DFT results

Compound; Space group; Functional; Volume [Å³/atom]
Ca2Bi3; Immm; HSE06 hybrid DFT; 32.3